A substitutional phosphorus impurity at the sulfur site in C1 S3 Te3 Y8 in R-3m, #166 (sublattice concentration 1/6) was studied in r2SCAN meta-GGA, where its lattice constant a equals 8.000 Å, its lattice parameter c equals 21.02 Å, its average nearest-neighbor distance at the 6-coordinate dopant site equals 2.743 Å and its relative change in mean atomic volume equals 0.568 %. Within PET-MAD-S 1.6 (machine-learned potential), BeTlBr3 (beryllium thallium bromide) in C2/m, #12 (remark: without LO-TO splitting) is found to have an ω_max(Γ) of 532 cm⁻¹. Within r²SCAN+D3(BJ)-ATM, a (010) slab of HfVO4 (hafnium vanadium oxide) in P2/c, #13 (film 5.1 angstroms in thickness) is found to have an ionization potential of 5.52 eV. Within r²SCAN+SOC, a neutral ruthenium antisite on the tantalum site in Ta-Ru-Al compound TaRu5Al4 in P4/mmm, #123 (calculated in a cell of 40 atoms) is found to have a N(E) within ~0.4 eV of E_F of 0.627 states/eV per atom. TiVPtSe6 in Cm was studied in r²SCAN+D3(BJ), where its enthalpy of formation equals -0.82 eV atom⁻¹. Within DFT (PBEsol), Pb substituting for Cd in Cu2CdSnTe4 in I-42m (1 in 4) is found to have a calculated occupied-unoccupied gap of 0.000 eV and a calculated widest gap in the density of states around E_F of 0.282 eV. Within AM05, Pt substituting for Ni in ZrNiBi in F-43m (1 in 8) (remark: doubtful: it includes the strain energy of another functional's geometry) is found to have an energy of substitution of -0.46 eV. Within PBEsol+U+SOC, EuAgCuGe2 (europium silver copper germanide) in F222, #22 is found to have a N(E) within ~0.4 eV of E_F of 0.410 states/eV per atom, a max. atomic spin moment m_s of 6.661 Bohr magnetons and a maximum on-site orbital magnetic moment (absolute value) of 0.071 Bohr magnetons. Within r²SCAN+SOC, neutral nitrogen at an interstitial site in LaNi6Ge4 (lanthanum nickel germanide) in P-6m2, #187 (calculated in a cell of 33 atoms) is found to have a N(E) within ~0.4 eV of E_F of 0.542 states/eV per atom. the Ta-Ti-W-Mo compound Ta2Ti5WMo4 in I4/mmm, #139 was studied in r2SCAN meta-GGA, where its density equals 9.936 g/cm³, its average nearest-neighbour interatomic distance equals 2.738 Å, its lattice constant a equals 4.514 Å, its lattice parameter c equals 19.18 Å, its mean W–neighbor distance (8 nearest neighbors) equals 2.802 Å and its mean Ti–neighbor distance (8 nearest neighbors) equals 2.768 Å. A neutral tungsten antisite on the molybdenum site in W-Mo-Ru-Co compound WMoRu5Co in Amm2, #38 (calculated in a cell of 32 atoms) was studied in r²SCAN+rVV10, where its N(E) within ~0.4 eV of E_F equals 0.859 states/eV per atom. A (010) slab of InAl2P3 (indium aluminum phosphide) in Cc, #9 (film 17.8 angstroms in thickness) was studied in N12 (remark: doubtful: it includes the strain energy of another functional's geometry), where its surface formation energy equals 0.76 J/m^2. A (001) slab of Y-Ir-Ga compound YIrGa in Pnma, #62 (film 7.7 angstroms in thickness) was studied in HSE03 (remark: doubtful: it includes the strain energy of another functional's geometry), where its surface formation energy equals 1.55 J/m^2. A substitutional phosphorus impurity at the arsenic site (site 2 of 2) in Ti3Ni4As4 (titanium nickel arsenide) in I-42m, #121 (sublattice concentration 1/12) was studied in DFT (PBEsol), where its energy of substitution equals -0.40 eV. Within optB88-vdW, La2AgZn4Ge3 (lanthanum silver zinc germanide) in P-4m2, #115 is found to have a N(E) within ~0.4 eV of E_F of 0.316 states/eV per atom. A substitutional mercury impurity at the indium site in InGaZnO4 (IGZO) in R3m, #160 (sublattice concentration 1/4) was studied in r²SCAN+D4 (remark: doubtful: it includes the strain energy of another functional's geometry), where its energy of substitution equals 5.10 eV. Within DFT (PBEsol), a substitutional lead impurity at the antimony site in Zr6PtSb2 (zirconium platinum antimonide) in P31m, #157 (sublattice concentration 1/12) is found to have a N(E) within ~0.4 eV of E_F of 0.749 states/eV per atom. The (100) surface of BaAgGa3 in I4mm (6.7 Å film) was studied in DFT (PBEsol), where its electron work function equals 3.33 eV. Within r2SCAN meta-GGA, a neutral missing zirconium atom in Zr-Pd-Zn compound ZrPd4Zn5 in P4/mmm, #123 (40 atoms per supercell, pure elements as reference) (remark: doubtful) is found to have a defect formation enthalpy ΔH_f of 2.21 eV. BaFeRhP2 (barium iron rhodium phosphide) in I-4m2, #119 was studied in SevenNet-0 (machine-learned potential), where its lowest Γ-point phonon frequency excluding acoustic modes (imaginary reported as negative) equals 58.80 cm⁻¹. Within vdW-DF-C09, a neutral missing tungsten atom (site 1 of 3) in VWN2 (vanadium tungsten nitride) in P3m1, #156 (48 atoms per supercell, pure elements as reference) (remark: doubtful: it includes the strain energy of another functional's geometry) is found to have a defect formation enthalpy ΔH_f of 1.34 eV. Within BEEF-vdW, a substitutional antimony impurity at the germanium site (site 3 of 5) in C1 Ge5 Si2 in Pm, #6 (sublattice concentration 1/20) is found to have a N(E) within ~0.4 eV of E_F of 0.119 states/eV per atom. A substitutional boron impurity at the carbon site in V3Al2C (vanadium aluminum carbide) in P4_132, #213 (B doping level: 25%) was studied in SOGGA11, where its N(E) within ~0.4 eV of E_F equals 0.542 states/eV per atom. Within HSE06 hybrid DFT, a substitutional chlorine impurity at the sulfur site in P1 S1 Se2 Y4 in P2/m, #10 (sublattice concentration 1/4) is found to have an energy of substitution of 1.96 eV. Within DFT (PBEsol), CrMn2Si in P4/mmm is found to have an enthalpy of formation of -0.34 eV atom⁻¹. Within r²SCAN+SOC, Ba2InPbP (barium indium lead phosphide) in P2_1/m, #11 (remark: doubtful: it includes the strain energy of another functional's geometry) is found to have an enthalpy of formation of -0.91 eV atom⁻¹. A (100) slab of Ag-In-Sn compound Ag2In3Sn2 in C2/m, #12 (film 8.3 angstroms in thickness) was studied in r2SCAN meta-GGA (remark: doubtful), where its N(E) within ~0.2 eV of E_F equals 0.363 states/eV per atom. A neutral ruthenium antisite on the aluminum site (site 1 of 2) in Ba2RuAlO6 (barium ruthenium aluminum oxide) in R-3m, #166 (calculated in a cell of 40 atoms) was studied in r2SCAN meta-GGA (remark: not the ground state), where its mean outward NN displacement Δr around the defect equals 0.027 Å and its maximum displacement of a host atom from its unrelaxed position equals 0.065 Å. A neutral missing mercury atom (site 3 of 3) in Cd2Hg5Te7 (cadmium mercury telluride) in I-4m2, #119 (calculated in a cell of 28 atoms) was studied in HSE06 hybrid DFT (remark: doubtful: the moment doesn't fit the electron count, so bands are partly filled on this k-mesh), where its calculated widest gap in the density of states around E_F equals 0.346 eV, its calculated occupied-unoccupied gap equals 0.000 eV, its total spin moment m_s of the cell equals 0.750 Bohr magnetons and its max. atomic spin moment m_s equals 0.126 Bohr magnetons. Within r²SCAN+D3(BJ), a sheet of Bi1 Ge1 Te3 in P-31m, #162 (4-layer slab) is found to have a cleavage energy of 0.29 J/m^2. ZrSe2 (zirconium diselenide) in Fd-3m, #227 was studied in HSE06 hybrid DFT, where its calculated energy gap equals 0.66 eV. As measured, ZrSe2 (C6 (CdI2 type), P-3m1) has an optical gap of 1.2 eV (298 K). Within r2SCAN meta-GGA, a substitutional titanium impurity at the vanadium site in D022 VPd3 (sublattice concentration 1/8) is found to have a N(E) within ~0.4 eV of E_F of 0.827 states/eV per atom, a spin polarization P close to the Fermi level of 32.30 % and a max. atomic spin moment m_s of 1.507 Bohr magnetons.